Simulation summary

With PBE, we obtain for a film with its surfaces parallel to the (001) planes of Ta3Ge2Si4 (t_film ≈ 13 Å, surface ∥ parent {0001}_hex) a calculated band-gap energy of 0.00 eV.
With LDA, we obtain for ordered Hf0.5Zr0.5Cl4 (P2, #3) a calculated band-gap energy of 3.26 eV.